Simulation summary

Within LAK on r2SCAN geometries, an O atom (bonded to 3 In; 2.93 Å from the defect) at an O vacancy holding two H (charge 0; as two H on metals; the missing O was bonded to 1 Ga and 3 Zn; nearest metals Zn at 1.9 Å, Zn at 2.0 Å, Zn at 2.5 Å, Ga at 3.2 Å and Zn at 3.3 Å) in non-crystalline In–Ga–Zn oxide with [In]:[Ga]:[Zn] = 2:1:3 (remark: such values missed their lab check; a learned potential made the glass) is found to have a ¹⁷O quadrupolar coupling constant C_Q of 4.83 MHz. An O atom (bonded to 2 Ga and 1 Zn; 3.20 Å from the defect) at an O vacancy holding one H (charge +1; as H on metal; the missing O was bonded to 2 Ga and 1 Zn; nearest metals Ga at 1.6 Å, Ga at 2.0 Å, Zn at 2.5 Å, Zn at 3.1 Å and Zn at 3.3 Å) in non-crystalline Ga-Zn oxide of metal composition Ga:Zn = 1:1 was studied in LAK on r2SCAN geometries (remark: such values missed their lab check; a learned potential made the glass), where its ¹⁷O quadrupolar coupling constant C_Q equals -2.93 MHz. An O atom (bonded to 1 Ga and 2 Zn; to 1 In, 1 Ga and 2 Zn without the defect; 3.44 Å from the defect) at an O vacancy (charge +2; the missing O was bonded to 1 In, 1 Ga and 2 Zn; nearest metals Ga at 2.2 Å, Zn at 2.2 Å, Zn at 2.3 Å, In at 2.5 Å and Zn at 2.9 Å) in non-crystalline In–Ga–Zn oxide with [In]:[Ga]:[Zn] = 1:3:6 was studied in LAK on r2SCAN geometries (remark: such values missed their lab check; a learned potential made the glass), where its ¹⁷O quadrupolar coupling constant C_Q equals 4.65 MHz. Within LAK on r2SCAN geometries, an O atom (bonded to 4 In; 2.74 Å from the defect) at an O vacancy (charge +2; the missing O was bonded to 3 In; nearest metals In at 2.0 Å, In at 2.5 Å, In at 3.4 Å, In at 3.5 Å and In at 3.7 Å) in amorphous In-Zn oxide (In:Zn = 2:1) (remark: such values missed their lab check; a learned potential made the glass) is found to have a ¹⁷O quadrupolar coupling constant C_Q of 1.61 MHz. An O atom (bonded to 3 In and 1 Ga at 1.88 to 2.32 Å) in non-crystalline In–Ga–Zn oxide with [In]:[Ga]:[Zn] = 4:1:1 (quenched sample no. 7, free of defects) was studied in LAK on r2SCAN geometries (remark: such values missed their lab check; a learned potential made the glass), where its ¹⁷O quadrupolar coupling constant C_Q equals -3.08 MHz. Within r2SCAN meta-GGA, an O atom (bonded to 4 Zn; 2.97 Å from the defect) at interstitial H (charge -1; as a hydroxyl; nearest metals Zn at 2.5 Å, Zn at 2.5 Å, Zn at 2.5 Å, Zn at 2.8 Å and Ga at 3.2 Å) in non-crystalline In–Ga–Zn oxide with [In]:[Ga]:[Zn] = 1:1:4 (remark: such values missed their lab check; a learned potential made the glass; it may ionize in a larger cell; metals trap two of the electrons, and in HSE06 such forms are almost never as stable as charge +1) is found to have a ¹⁷O quadrupolar coupling constant C_Q of 3.53 MHz and a quadrupole asymmetry parameter η of 0.76. Within r2SCAN meta-GGA, an O atom (bonded to 2 In, 1 Ga and 1 Zn; 2.87 Å from the defect) at an O vacancy holding one H (charge +1; as H on metal; the missing O was bonded to 2 In, 1 Ga and 1 Zn; nearest metals In at 2.0 Å, In at 2.1 Å, Ga at 2.7 Å, Zn at 2.9 Å and Zn at 3.0 Å) in non-crystalline In–Ga–Zn oxide with [In]:[Ga]:[Zn] = 3:2:1 (remark: such values missed their lab check; a learned potential made the glass) is found to have a ¹⁷O quadrupolar coupling constant C_Q of -2.26 MHz and a quadrupole asymmetry parameter η of 0.46. Within r2SCAN meta-GGA, an O atom (bonded to 3 Ga and 1 Zn; 3.25 Å from the defect) at an O vacancy holding two H (charge +2; as one H on metal and a hydroxyl; the missing O was bonded to 3 Ga; nearest metals Ga at 1.9 Å, Ga at 2.0 Å, Ga at 2.1 Å, Zn at 3.0 Å and Ga at 3.1 Å) in non-crystalline Ga-Zn oxide of metal composition Ga:Zn = 5:1 (remark: such values missed their lab check; a learned potential made the glass) is found to have a ¹⁷O quadrupolar coupling constant C_Q of 2.88 MHz and a quadrupole asymmetry parameter η of 0.22. An O atom (bonded to 1 In, 1 Ga and 1 Zn; 2.80 Å from the defect) at an O vacancy holding one H (charge -1; as H on metal; the missing O was bonded to 1 In, 1 Ga and 1 Zn; nearest metals Ga at 1.5 Å, Zn at 1.7 Å, In at 2.3 Å, Zn at 3.0 Å and Zn at 3.3 Å) in low-density a-InGaZnO4 (ρ = 5.24 g/cm³) was studied in LAK on r2SCAN geometries (remark: such values missed their lab check; a learned potential made the glass; it may ionize in a larger cell; metals trap two of the electrons, and in HSE06 such forms are almost never as stable as charge +1), where its ¹⁷O quadrupolar coupling constant C_Q equals -2.68 MHz. Within r2SCAN with semicore states, an O atom (bonded to 1 Ga and 2 Zn at 1.84 to 1.90 Å) in non-crystalline Ga-Zn oxide of metal composition Ga:Zn = 1:2 (quenched sample no. 3, free of defects) (remark: such values missed their lab check; a learned potential made the glass) is found to have a ¹⁷O quadrupolar coupling constant C_Q of 5.26 MHz. An O atom (bonded to 3 In and 1 Ga at 2.08 to 2.25 Å) in non-crystalline In-Ga oxide of metal composition In:Ga = 2:1 (quenched sample no. 3, free of defects) was studied in LAK on r2SCAN geometries (remark: such values missed their lab check; a learned potential made the glass), where its ¹⁷O quadrupolar coupling constant C_Q equals 1.40 MHz. An O atom (bonded to 3 Ga; 2.22 Å from the defect) at an O vacancy holding two H (charge +2; as one H on metal and a hydroxyl; the missing O was bonded to 1 In, 1 Ga and 1 Zn; nearest metals Ga at 2.0 Å, In at 2.2 Å, Zn at 2.2 Å, Ga at 3.2 Å and Ga at 3.8 Å) in amorphous In-Ga-Zn oxide (In:Ga:Zn = 1:4:1) was studied in LAK on r2SCAN geometries (remark: such values missed their lab check; a learned potential made the glass), where its ¹⁷O quadrupolar coupling constant C_Q equals 4.24 MHz. Within HSE06 on r2SCAN geometries, an O atom (bonded to 4 Zn; 2.55 Å from the defect) at an O vacancy with one H 2.3 Å away (charge -1; as H on metal; the missing O was bonded to 1 In and 3 Zn; the metals nearest to the vacant site are In at 1.5 Å, Zn at 1.7 Å, Zn at 1.9 Å, Zn at 2.4 Å and Zn at 3.4 Å) in amorphous In-Zn oxide (In:Zn = 1:1) (remark: such values missed their lab check; a learned potential made the glass; it may ionize in a larger cell; metals trap two of the electrons, and in HSE06 such forms are almost never as stable as charge +1) is found to have a ¹⁷O quadrupolar coupling constant C_Q of -1.92 MHz. An O atom (of a hydroxyl; neighbours Ga at 1.86 Å (which has 4 O), Ga at 1.90 Å (4 O); H at 0.999 Å; 1.0 Å from the defect) at interstitial H (charge -1; as a hydroxyl; nearest metals Ga at 2.4 Å, Ga at 2.5 Å, Ga at 2.5 Å, In at 2.9 Å and Ga at 3.2 Å) in non-crystalline In-Ga oxide of metal composition In:Ga = 1:2 was studied in r2SCAN meta-GGA (remark: such values missed their lab check; a learned potential made the glass; metals trap two of the electrons, and in HSE06 such forms are almost never as stable as charge +1), where its ¹⁷O quadrupolar coupling constant C_Q equals 6.47 MHz and its quadrupole asymmetry parameter η equals 0.48. Within HSE06 on r2SCAN geometries, an O atom (bonded to 3 In and 1 Zn; 3.01 Å from the defect) at an O vacancy with one H 2.7 Å away (charge -1; as H on metal; the missing O was bonded to 4 In; the metals nearest to the vacant site are In at 1.9 Å, In at 2.3 Å, In at 2.6 Å, In at 2.7 Å and In at 2.8 Å) in non-crystalline In–Ga–Zn oxide with [In]:[Ga]:[Zn] = 3:1:1 (remark: such values missed their lab check; a learned potential made the glass; it may ionize in a larger cell; metals trap two of the electrons, and in HSE06 such forms are almost never as stable as charge +1; the sign means little, as η is near 1) is found to have a ¹⁷O quadrupolar coupling constant C_Q of 2.73 MHz. An O atom (bonded to 2 In, 1 Ga and 1 Zn; 2.71 Å from the defect) at an O vacancy (charge 0; the missing O was bonded to 1 In, 1 Ga and 1 Zn; nearest metals In at 1.8 Å, Ga at 2.0 Å, Zn at 2.2 Å, In at 3.3 Å and In at 3.5 Å) in non-crystalline In–Ga–Zn oxide with [In]:[Ga]:[Zn] = 2:3:1 was studied in HSE06 on r2SCAN geometries (remark: such values missed their lab check; a learned potential made the glass; includes a lasting rearrangement of the glass), where its ¹⁷O quadrupolar coupling constant C_Q equals -1.89 MHz. An O atom (bonded to 4 In; 3.67 Å from the defect) at interstitial H (charge -1; as H on metal; nearest metals In at 1.7 Å, In at 1.8 Å, In at 2.7 Å, Zn at 3.4 Å and Zn at 3.6 Å) in non-crystalline In-Zn oxide of metal composition In:Zn = 5:1 was studied in r2SCAN meta-GGA (remark: such values missed their lab check; a learned potential made the glass; usually not the lowest form at this charge), where its ¹⁷O quadrupolar coupling constant C_Q equals -2.13 MHz and its quadrupole asymmetry parameter η equals 0.74. An O atom (bonded to 2 In and 2 Zn at 1.89 to 2.43 Å) in non-crystalline In-Zn oxide of metal composition In:Zn = 1:3 (quenched sample no. 7, free of defects) was studied in r2SCAN with semicore states (remark: such values missed their lab check; a learned potential made the glass), where its ¹⁷O quadrupolar coupling constant C_Q equals 3.48 MHz. Within LAK on r2SCAN geometries, an O atom (bonded to 3 Ga at 1.82 to 1.93 Å) in a-Ga2O3 (quenched sample no. 6, free of defects) (remark: such values missed their lab check; a learned potential made the glass) is found to have a ¹⁷O quadrupolar coupling constant C_Q of 5.71 MHz. An O atom (bonded to 1 Ga and 2 Zn at 1.83 to 1.92 Å) in non-crystalline In–Ga–Zn oxide with [In]:[Ga]:[Zn] = 1:3:2 (quenched sample no. 6, free of defects) was studied in r2SCAN with semicore states (remark: such values missed their lab check; a learned potential made the glass), where its ¹⁷O quadrupolar coupling constant C_Q equals 4.29 MHz. Within r2SCAN with semicore states, an O atom (bonded to 1 In and 2 Ga at 1.86 to 2.18 Å) in non-crystalline In–Ga–Zn oxide with [In]:[Ga]:[Zn] = 5:1:3 (quenched sample no. 6, free of defects) (remark: such values missed their lab check; a learned potential made the glass; the sign means little, as η is near 1) is found to have a ¹⁷O quadrupolar coupling constant C_Q of -4.78 MHz. An O atom (bonded to 2 In and 2 Ga; 3.88 Å from the defect) at interstitial H (charge +1; as a hydroxyl; nearest metals Ga at 2.3 Å, Ga at 2.6 Å, Ga at 2.8 Å, Ga at 2.8 Å and Ga at 2.8 Å) in non-crystalline In-Ga oxide of metal composition In:Ga = 1:5 was studied in r2SCAN meta-GGA (remark: such values missed their lab check; a learned potential made the glass), where its ¹⁷O quadrupolar coupling constant C_Q equals 2.63 MHz and its quadrupole asymmetry parameter η equals 0.74. An O atom (bonded to 1 In, 1 Ga and 1 Zn; 2.66 Å from the defect) at an O vacancy holding one H (charge -1; as H on metal; the missing O was bonded to 1 In and 2 Ga; nearest metals Ga at 1.9 Å, In at 2.0 Å, Ga at 2.5 Å, Zn at 2.7 Å and In at 3.1 Å) in amorphous In-Ga-Zn oxide (In:Ga:Zn = 1:2:1) was studied in LAK on r2SCAN geometries (remark: such values missed their lab check; a learned potential made the glass; metals trap two of the electrons, and in HSE06 such forms are almost never as stable as charge +1; includes a lasting rearrangement of the glass), where its ¹⁷O quadrupolar coupling constant C_Q equals 2.12 MHz. An O atom (bonded to 3 Ga at 1.84 to 1.93 Å) (the lower in coupling of 2 such) in non-crystalline Ga-Zn oxide of metal composition Ga:Zn = 2:1 (quenched sample no. 5, free of defects) was studied in r2SCAN with semicore states (remark: such values missed their lab check; a learned potential made the glass), where its ¹⁷O quadrupolar coupling constant C_Q equals 5.33 MHz.